Computed values

compound, case, theory, remark, result
amorphous phase of In-Ga-Zn-O with 1:1:2 cation stoichiometry, "O atom (neighbours Zn at 1.94 Å (which has 4 O), Zn at 2.10 Å (5 O), In at 2.18 Å (5 O), In at 2.30 Å (6 O)), no defects, quench #3, broadening = 1 eV, energy calibrated to expt. ZnO peak", r2SCAN with half a core hole, such values missed their lab check; a learned potential made the glass, onset of the O K-edge absorption (where the cross-section reaches 0.25 Mb) 531.27 eV; centroid of the O K-edge absorption (over 528 to 548 eV) 538.19 eV; peak energy of the O K-edge absorption (1st of 2 peaks) 533.0 eV; peak energy of the O K-edge absorption (2nd of 2 peaks) 538.1 eV
amorphous In-Ga oxide (In:Ga = 1:1), "O atom (neighbours Ga at 2.02 Å (which has 5 O), In at 2.07 Å (5 O), In at 2.10 Å (5 O)), defect-free, quenched sample 1, 1 eV broadening, energy scale calibrated to ZnO's measured peak", r2SCAN with half a core hole, such values missed their lab check; a learned potential made the glass, onset of the O K-edge absorption (where the cross-section reaches 0.25 Mb) 530.73 eV; centroid of the O K-edge absorption (over 528 to 548 eV) 538.54 eV; peak energy of the O K-edge absorption (1st of 5 peaks) 533.2 eV; peak energy of the O K-edge absorption (2nd of 5 peaks) 535.1 eV; peak energy of the O K-edge absorption (3rd of 5 peaks) 537.4 eV; peak energy of the O K-edge absorption (4th of 5 peaks) 539.3 eV
amorphous In-Ga-Zn oxide (In:Ga:Zn = 5:1:3), "O atom (of a hydroxyl; neighbours In at 2.18 Å (which has 6 O), In at 2.20 Å (5 O), Zn at 2.33 Å (5 O); H at 0.983 Å; 0.98 Å from the defect) at interstitial H (charge +1; as a hydroxyl; nearest metals In at 2.5 Å, In at 2.7 Å, Zn at 2.8 Å, In at 2.9 Å and In at 3.0 Å), 1 eV broadening, energy scale calibrated to ZnO's measured peak", r2SCAN with a full core hole, such values missed their lab check; a learned potential made the glass, onset of the O K-edge absorption (where the cross-section reaches 0.25 Mb) 533.25 eV; centroid of the O K-edge absorption (over 528 to 548 eV) 539.12 eV; peak energy of the O K-edge absorption (1st of 3 peaks) 535.6 eV; peak energy of the O K-edge absorption (2nd of 3 peaks) 537.0 eV; peak energy of the O K-edge absorption (3rd of 3 peaks) 540.0 eV
amorphous In-Ga-Zn oxide (In:Ga:Zn = 1:1:4), "mean spectrum of 8 random O atoms, defect-free, quenched sample 4, 1 eV broadening, energy scale calibrated to ZnO's measured peak", LAK with a full core hole on r2SCAN geometries, such values missed their lab check; a learned potential made the glass, onset of the O K-edge absorption (where the cross-section reaches 0.25 Mb) 531.77 eV; centroid of the O K-edge absorption (over 528 to 548 eV) 538.39 eV; peak energy of the O K-edge absorption (1st of 2 peaks) 534.8 eV; peak energy of the O K-edge absorption (2nd of 2 peaks) 536.8 eV
"a-InGaZnO4 (low density, 5.53 g/cc)", "O atom (neighbours Ga at 1.81 Å (which has 4 O), Ga at 1.90 Å (4 O), In at 2.14 Å (6 O)), no defects, quench #1, broadening = 1 eV, energy calibrated to expt. ZnO peak", r2SCAN with half a core hole, such values missed their lab check; a learned potential made the glass, onset of the O K-edge absorption (where the cross-section reaches 0.25 Mb) 532.26 eV; centroid of the O K-edge absorption (over 528 to 548 eV) 539.16 eV; peak energy of the O K-edge absorption (1st of 4 peaks) 534.9 eV; peak energy of the O K-edge absorption (2nd of 4 peaks) 538.2 eV; peak energy of the O K-edge absorption (3rd of 4 peaks) 540.6 eV; peak energy of the O K-edge absorption (4th of 4 peaks) 546.2 eV
amorphous In2O3, "O atom (neighbours In at 2.10 Å (which has 6 O), In at 2.19 Å (6 O), In at 2.19 Å (6 O)), defect-free, quenched sample 4, 1 eV broadening, energy scale calibrated to ZnO's measured peak", r2SCAN with half a core hole, such values missed their lab check; a learned potential made the glass, onset of the O K-edge absorption (where the cross-section reaches 0.25 Mb) 530.85 eV; centroid of the O K-edge absorption (over 528 to 548 eV) 538.39 eV; peak energy of the O K-edge absorption (1st of 5 peaks) 533.0 eV; peak energy of the O K-edge absorption (2nd of 5 peaks) 535.0 eV; peak energy of the O K-edge absorption (3rd of 5 peaks) 538.9 eV; peak energy of the O K-edge absorption (4th of 5 peaks) 543.6 eV
amorphous In-Ga-Zn oxide (In:Ga:Zn = 3:1:2), "O atom (neighbours Zn at 1.90 Å (which has 4 O), Zn at 2.03 Å (5 O), In at 2.19 Å (5 O), In at 2.29 Å (5 O)), defect-free, quenched sample 1, 1 eV broadening, energy scale calibrated to ZnO's measured peak", r2SCAN with half a core hole, such values missed their lab check; a learned potential made the glass, onset of the O K-edge absorption (where the cross-section reaches 0.25 Mb) 531.37 eV; centroid of the O K-edge absorption (over 528 to 548 eV) 538.59 eV; peak energy of the O K-edge absorption (1st of 3 peaks) 533.3 eV; peak energy of the O K-edge absorption (2nd of 3 peaks) 538.1 eV; peak energy of the O K-edge absorption (3rd of 3 peaks) 546.4 eV
amorphous In-Ga-Zn oxide (In:Ga:Zn = 3:1:1), "O atom (neighbours In at 2.02 Å (which has 5 O), In at 2.06 Å (6 O), In at 2.09 Å (6 O)), defect-free, quenched sample 4, 1 eV broadening, energy scale calibrated to ZnO's measured peak", LAK with a full core hole on r2SCAN geometries, such values missed their lab check; a learned potential made the glass, onset of the O K-edge absorption (where the cross-section reaches 0.25 Mb) 531.19 eV; centroid of the O K-edge absorption (over 528 to 548 eV) 538.85 eV; peak energy of the O K-edge absorption (1st of 4 peaks) 532.8 eV; peak energy of the O K-edge absorption (2nd of 4 peaks) 537.2 eV; peak energy of the O K-edge absorption (3rd of 4 peaks) 543.1 eV; peak energy of the O K-edge absorption (4th of 4 peaks) 547.2 eV
amorphous phase of In-Ga-Zn-O with 5:1:6 cation stoichiometry, "O atom (neighbours In at 2.12 Å (which has 4 O), In at 2.19 Å (5 O), In at 2.26 Å (4 O), In at 2.46 Å (5 O); 2.33 Å from the defect) at an O vacancy (charge 0; the missing O was bonded to 4 In; nearest metals In at 1.5 Å, In at 2.1 Å, In at 2.2 Å, In at 2.6 Å and Zn at 3.7 Å), broadened by 1 eV, energy scale aligned to the experimental peak of ZnO", LAK with a full core hole on r2SCAN geometries, such values missed their lab check; a learned potential made the glass, onset of the O K-edge absorption (where the cross-section reaches 0.25 Mb) 530.72 eV; centroid of the O K-edge absorption (over 528 to 548 eV) 537.86 eV; peak energy of the O K-edge absorption (1st of 3 peaks) 532.5 eV; peak energy of the O K-edge absorption (2nd of 3 peaks) 535.4 eV; peak energy of the O K-edge absorption (3rd of 3 peaks) 538.1 eV
amorphous In-Ga-Zn oxide (In:Ga:Zn = 4:1:1), "O atom (neighbours Ga at 1.97 Å (which has 5 O), Zn at 2.12 Å (5 O), In at 2.19 Å (5 O), In at 2.23 Å (6 O)), defect-free, quenched sample 4, 1 eV broadening, energy scale calibrated to ZnO's measured peak", r2SCAN with half a core hole, such values missed their lab check; a learned potential made the glass, onset of the O K-edge absorption (where the cross-section reaches 0.25 Mb) 531.43 eV; centroid of the O K-edge absorption (over 528 to 548 eV) 538.68 eV; peak energy of the O K-edge absorption (1st of 4 peaks) 532.7 eV; peak energy of the O K-edge absorption (2nd of 4 peaks) 535.6 eV; peak energy of the O K-edge absorption (3rd of 4 peaks) 538.6 eV; peak energy of the O K-edge absorption (4th of 4 peaks) 544.4 eV
amorphous phase of In-Ga-Zn-O with 1:3:2 cation stoichiometry, "O atom (neighbours Ga at 1.93 Å (which has 4 O), Zn at 1.99 Å (4 O), Zn at 2.01 Å (4 O), In at 2.32 Å (5 O)), no defects, quench #1, broadening = 1 eV, energy calibrated to expt. ZnO peak", LAK with a full core hole on r2SCAN geometries, such values missed their lab check; a learned potential made the glass, onset of the O K-edge absorption (where the cross-section reaches 0.25 Mb) 532.20 eV; centroid of the O K-edge absorption (over 528 to 548 eV) 538.30 eV; peak energy of the O K-edge absorption (1st of 3 peaks) 535.0 eV; peak energy of the O K-edge absorption (2nd of 3 peaks) 540.5 eV; peak energy of the O K-edge absorption (3rd of 3 peaks) 545.7 eV
non-crystalline In-Ga oxide of metal composition In:Ga = 3:1, "O atom (neighbours Ga at 1.78 Å (which has 4 O), In at 2.06 Å (6 O), In at 2.08 Å (5 O)), no defects, quench #4, broadening = 1 eV, energy calibrated to expt. ZnO peak", LAK with a full core hole on r2SCAN geometries, such values missed their lab check; a learned potential made the glass, onset of the O K-edge absorption (where the cross-section reaches 0.25 Mb) 532.11 eV; centroid of the O K-edge absorption (over 528 to 548 eV) 538.82 eV; peak energy of the O K-edge absorption (1st of 3 peaks) 533.8 eV; peak energy of the O K-edge absorption (2nd of 3 peaks) 539.8 eV; peak energy of the O K-edge absorption (3rd of 3 peaks) 544.0 eV
non-crystalline In-Zn oxide of metal composition In:Zn = 1:3, "O atom (neighbours Zn at 1.96 Å (which has 4 O), Zn at 1.99 Å (4 O), Zn at 2.06 Å (5 O), In at 2.12 Å (5 O)), no defects, quench #2, broadening = 1 eV, energy calibrated to expt. ZnO peak", r2SCAN with half a core hole, such values missed their lab check; a learned potential made the glass, onset of the O K-edge absorption (where the cross-section reaches 0.25 Mb) 531.41 eV; centroid of the O K-edge absorption (over 528 to 548 eV) 538.76 eV; peak energy of the O K-edge absorption (1st of 2 peaks) 535.7 eV; peak energy of the O K-edge absorption (2nd of 2 peaks) 540.1 eV
amorphous phase of In-Ga-Zn-O with 2:1:2 cation stoichiometry, "O atom (of a hydroxyl; neighbours Zn at 1.97 Å (which has 5 O), In at 2.25 Å (6 O); H at 0.983 Å; 0.98 Å from the defect) at interstitial H (charge +1; as a hydroxyl; nearest metals Ga at 2.3 Å, Zn at 2.5 Å, In at 2.5 Å, Ga at 2.6 Å and Zn at 2.9 Å), broadened by 1 eV, energy scale aligned to the experimental peak of ZnO", r2SCAN with a full core hole, such values missed their lab check; a learned potential made the glass, onset of the O K-edge absorption (where the cross-section reaches 0.25 Mb) 533.37 eV; centroid of the O K-edge absorption (over 528 to 548 eV) 539.30 eV; peak energy of the O K-edge absorption (the only peak) 537.3 eV
non-crystalline In-Zn oxide of metal composition In:Zn = 1:1, "O atom (neighbours Zn at 2.08 Å (which has 4 O), In at 2.11 Å (5 O), In at 2.23 Å (6 O), In at 2.25 Å (5 O)), no defects, quench #2, broadening = 1 eV, energy calibrated to expt. ZnO peak", r2SCAN with half a core hole, such values missed their lab check; a learned potential made the glass, onset of the O K-edge absorption (where the cross-section reaches 0.25 Mb) 531.24 eV; centroid of the O K-edge absorption (over 528 to 548 eV) 538.26 eV; peak energy of the O K-edge absorption (1st of 3 peaks) 533.9 eV; peak energy of the O K-edge absorption (2nd of 3 peaks) 537.0 eV; peak energy of the O K-edge absorption (3rd of 3 peaks) 542.5 eV
amorphous phase of In-Ga-Zn-O with 10:1:1 cation stoichiometry, "O atom (neighbours Zn at 1.98 Å (which has 5 O), In at 2.13 Å (6 O), In at 2.15 Å (6 O), In at 2.22 Å (7 O)), no defects, quench #3, broadening = 1 eV, energy calibrated to expt. ZnO peak", LAK with a full core hole on r2SCAN geometries, such values missed their lab check; a learned potential made the glass, onset of the O K-edge absorption (where the cross-section reaches 0.25 Mb) 531.74 eV; centroid of the O K-edge absorption (over 528 to 548 eV) 538.65 eV; peak energy of the O K-edge absorption (1st of 2 peaks) 534.1 eV; peak energy of the O K-edge absorption (2nd of 2 peaks) 539.4 eV
amorphous phase of In-Ga-Zn-O with 1:2:1 cation stoichiometry, "O atom (neighbours Ga at 1.86 Å (which has 4 O), Zn at 1.99 Å (4 O), In at 2.24 Å (5 O)), no defects, quench #3, broadening = 1 eV, energy calibrated to expt. ZnO peak", r2SCAN with a full core hole, such values missed their lab check; a learned potential made the glass, onset of the O K-edge absorption (where the cross-section reaches 0.25 Mb) 531.97 eV; centroid of the O K-edge absorption (over 528 to 548 eV) 538.06 eV; peak energy of the O K-edge absorption (1st of 3 peaks) 534.3 eV; peak energy of the O K-edge absorption (2nd of 3 peaks) 538.1 eV; peak energy of the O K-edge absorption (3rd of 3 peaks) 545.6 eV
amorphous Ga2O3, "O atom (neighbours Ga at 1.85 Å (which has 4 O), Ga at 1.87 Å (5 O), Ga at 1.90 Å (5 O)), defect-free, quenched sample 4, 1 eV broadening, energy scale calibrated to ZnO's measured peak", r2SCAN with half a core hole, such values missed their lab check; a learned potential made the glass, onset of the O K-edge absorption (where the cross-section reaches 0.25 Mb) 533.00 eV; centroid of the O K-edge absorption (over 528 to 548 eV) 539.81 eV; peak energy of the O K-edge absorption (1st of 2 peaks) 535.1 eV; peak energy of the O K-edge absorption (2nd of 2 peaks) 539.6 eV
amorphous phase of In-Ga-Zn-O with 2:1:1 cation stoichiometry, "O atom (neighbours Ga at 1.88 Å (which has 5 O), In at 2.07 Å (6 O), In at 2.20 Å (6 O)), no defects, quench #1, broadening = 1 eV, energy calibrated to expt. ZnO peak", r2SCAN with a full core hole, such values missed their lab check; a learned potential made the glass, onset of the O K-edge absorption (where the cross-section reaches 0.25 Mb) 531.41 eV; centroid of the O K-edge absorption (over 528 to 548 eV) 538.51 eV; peak energy of the O K-edge absorption (1st of 4 peaks) 533.6 eV; peak energy of the O K-edge absorption (2nd of 4 peaks) 536.2 eV; peak energy of the O K-edge absorption (3rd of 4 peaks) 541.2 eV; peak energy of the O K-edge absorption (4th of 4 peaks) 542.9 eV
amorphous phase of In-Ga-Zn-O with 1:3:6 cation stoichiometry, "O atom (neighbours Ga at 1.87 Å (which has 4 O), Zn at 1.90 Å (4 O), Zn at 1.95 Å (4 O), Zn at 2.21 Å (4 O)), no defects, quench #3, broadening = 1 eV, energy calibrated to expt. ZnO peak", r2SCAN with half a core hole, such values missed their lab check; a learned potential made the glass, onset of the O K-edge absorption (where the cross-section reaches 0.25 Mb) 532.93 eV; centroid of the O K-edge absorption (over 528 to 548 eV) 538.97 eV; peak energy of the O K-edge absorption (1st of 2 peaks) 534.8 eV; peak energy of the O K-edge absorption (2nd of 2 peaks) 537.6 eV